Computed values

WMo2S2Se4 in Cm, +1.2% [010] uniaxial strain
functional: HSE06+D3(BJ)
calculated smallest valence-to-conduction band gap at the same k-point: 1.847 eV

CeFeGe3 in I4mm, at 7.5 GPa
functional: r2SCAN+rVV10
remark: doubtful: the average over energy may be far from the value at the Fermi level itself, and can even change the other way
electronic density of states near the Fermi level (within about 0.2 eV): 0.735 states/eV per atom

Na3NbS2Se2 in Fmm2
functional: DFT (LDA)
electron effective mass: 1.40 mₑ

GeSH2 in Cm
functional: r2SCAN+rVV10
calculated electronic band gap: 2.57 eV

Hf2Sn in I4/mcm
functional: DFT (LDA)
remark: without LO-TO splitting
highest-frequency Γ mode without LO–TO splitting: 270 1/cm

GdCuO2 in P63/mmc
functional: EV93
net magnetic moment μ: 1.75 Bohr magnetons per atom

La2NiGa in P4/mmm
functional: DFT (LDA)
mean atomic volume: 22.5 Å³ per atom

Ba3TiSn2O9 in P-3m1
functional: DFT-r2SCAN
calculated electronic band gap: 3.30 eV